Computed values

ωB97M-V (PySCF) predicts that the insertion of AlF into H3Sn-SbH2 has an insertion barrier ΔE‡ of 95.97 kJ/mol and a net energy change from reactants to products of -66.60 kJ/mol.
CCSD(T) at the basis limit gives the insertion of GaH into H3Si-SnH3 an insertion barrier ΔE‡ of 41.78 kJ/mol, a net energy change from reactants to products of -98.43 kJ/mol and a singlet-triplet energy gap ΔE_ST of the attacker of 210.59 kJ/mol.
HSE06 (PySCF) gives the formation of H3Si–Si(SH)(SiH3)–SnH3 from Si(SH)(SiH3) and H3Si–SnH3 by insertion an insertion barrier ΔE‡ of 14.13 kJ/mol, a net energy change from reactants to products of -172.14 kJ/mol and a singlet-triplet energy gap ΔE_ST of the attacker of 95.69 kJ/mol.
CCSD(T) (Psi4, jul-cc-pV(D+d)Z) gives the formation of H3C–Al(NH2)–SiH3 from Al(NH2) and H3C–SiH3 by insertion an insertion barrier ΔE‡ of 171.69 kJ/mol and a net energy change from reactants to products of -81.87 kJ/mol.
CCSD(T) at the basis limit predicts that the formation of H3Si–SiH2–SiH2CH3 from SiH2 and H3Si–SiH2CH3 by insertion has an insertion barrier ΔE‡ of 8.90 kJ/mol, a net energy change from reactants to products of -228.72 kJ/mol and a singlet-triplet energy gap ΔE_ST of the attacker of 92.14 kJ/mol.
CCSD(T) at the basis limit gives the formation of H3C–GeH2–SiH3 from GeH2 and H3C–SiH3 by insertion an insertion barrier ΔE‡ of 73.87 kJ/mol, a net energy change from reactants to products of -148.74 kJ/mol and a singlet-triplet energy gap ΔE_ST of the attacker of 112.28 kJ/mol.
MP2 (Psi4) gives the formation of H3Ge–SiHCl–OH from SiHCl and H3Ge–OH by insertion an insertion barrier ΔE‡ of -47.53 kJ/mol and a net energy change from reactants to products of -291.18 kJ/mol.
r²SCAN (Psi4) predicts that the formation of H3Si–Al(NH2)–SiH3 from Al(NH2) and H3Si–SiH3 by insertion has an insertion barrier ΔE‡ of 89.49 kJ/mol, a net energy change from reactants to products of -112.74 kJ/mol and a singlet-triplet energy gap ΔE_ST of the attacker of 214.11 kJ/mol.
OrbMol (a learned potential, on PBE0 structures) gives the formation of H3C–CCl2–SiH3 from CCl2 and H3C–SiH3 by insertion an insertion barrier ΔE‡ of 54.94 kJ/mol, a net energy change from reactants to products of -282.49 kJ/mol and a singlet-triplet energy gap ΔE_ST of the attacker of 85.03 kJ/mol.
MP2 (Psi4) gives the formation of H3Si–BCl–GeH3 from BCl and H3Si–GeH3 by insertion an insertion barrier ΔE‡ of 48.70 kJ/mol, a net energy change from reactants to products of -224.92 kJ/mol and a singlet-triplet energy gap ΔE_ST of the attacker of 217.95 kJ/mol.
MP2 (PySCF) predicts that the formation of ClH2Si–In(CH3)–SnH3 from In(CH3) and ClH2Si–SnH3 by insertion has an insertion barrier ΔE‡ of 61.48 kJ/mol, a net energy change from reactants to products of -65.07 kJ/mol and a singlet-triplet energy gap ΔE_ST of the attacker of 200.55 kJ/mol.
MP2 (PySCF) gives the formation of H3Si–BCl–SiH3 from BCl and H3Si–SiH3 by insertion an insertion barrier ΔE‡ of 54.89 kJ/mol, a net energy change from reactants to products of -228.59 kJ/mol and a singlet-triplet energy gap ΔE_ST of the attacker of 217.95 kJ/mol.
OrbMol (a learned potential, on PBE0 structures) gives the formation of H3Si–C(OH)2–SiH3 from C(OH)2 and H3Si–SiH3 by insertion an insertion barrier ΔE‡ of 67.51 kJ/mol, a net energy change from reactants to products of -130.79 kJ/mol and a singlet-triplet energy gap ΔE_ST of the attacker of 254.15 kJ/mol.
ωB97M-V (PySCF) gives the formation of H3C–B(NH2)–SiH3 from B(NH2) and H3C–SiH3 by insertion an insertion barrier ΔE‡ of 66.37 kJ/mol, a net energy change from reactants to products of -268.30 kJ/mol and a singlet-triplet energy gap ΔE_ST of the attacker of 219.33 kJ/mol.
OrbMol (a learned potential, on PBE0 structures) gives the formation of H3C–B(OH)–SnH3 from B(OH) and H3C–SnH3 by insertion an insertion barrier ΔE‡ of 96.06 kJ/mol, a net energy change from reactants to products of -223.78 kJ/mol and a singlet-triplet energy gap ΔE_ST of the attacker of 276.15 kJ/mol.
CCSD(T) at the basis limit predicts that the formation of H3C–SiH2–SnH3 from SiH2 and H3C–SnH3 by insertion has an insertion barrier ΔE‡ of 17.44 kJ/mol, a net energy change from reactants to products of -261.75 kJ/mol and a singlet-triplet energy gap ΔE_ST of the attacker of 92.14 kJ/mol.
MP2 (PySCF) predicts that the formation of H3Si–InI–GeH3 from InI and H3Si–GeH3 by insertion has an insertion barrier ΔE‡ of 177.06 kJ/mol, a net energy change from reactants to products of 10.48 kJ/mol and a singlet-triplet energy gap ΔE_ST of the attacker of 302.70 kJ/mol.
OrbMol (a learned potential, on PBE0 structures) gives the insertion of CH(SH) into H3C-SiH3 an insertion barrier ΔE‡ of 34.18 kJ/mol, a net energy change from reactants to products of -273.59 kJ/mol and a singlet-triplet energy gap ΔE_ST of the attacker of 87.66 kJ/mol.
ωB97M-V (PySCF) gives the formation of H3Si–AlCl–SnH3 from AlCl and H3Si–SnH3 by insertion an insertion barrier ΔE‡ of 101.94 kJ/mol, a net energy change from reactants to products of -61.28 kJ/mol and a singlet-triplet energy gap ΔE_ST of the attacker of 321.44 kJ/mol.
OrbMol (a learned potential, on PBE0 structures) predicts that the insertion of Ge(OH)2 into H3Sn-OH has an insertion barrier ΔE‡ of 1.37 kJ/mol and a net energy change from reactants to products of -92.31 kJ/mol.
CCSD(T) at the basis limit gives the formation of H3C–BCl–SiH3 from BCl and H3C–SiH3 by insertion an insertion barrier ΔE‡ of 99.85 kJ/mol, a net energy change from reactants to products of -241.53 kJ/mol and a singlet-triplet energy gap ΔE_ST of the attacker of 247.59 kJ/mol.
MP2 (Psi4) gives the σ-bond insertion of AlH into H3Si–F an insertion barrier ΔE‡ of 35.78 kJ/mol and a net energy change from reactants to products of -177.04 kJ/mol.
ωB97M-V (Psi4) predicts that the insertion of GeH(NH2) into H3C-SiH3 has an insertion barrier ΔE‡ of 148.38 kJ/mol and a net energy change from reactants to products of -55.84 kJ/mol.
CCSD(T) (PySCF, jul-cc-pV(D+d)Z) predicts that the formation of H3C–AlF–SiH3 from AlF and H3C–SiH3 by insertion has an insertion barrier ΔE‡ of 213.74 kJ/mol, a net energy change from reactants to products of -40.14 kJ/mol and a singlet-triplet energy gap ΔE_ST of the attacker of 317.12 kJ/mol.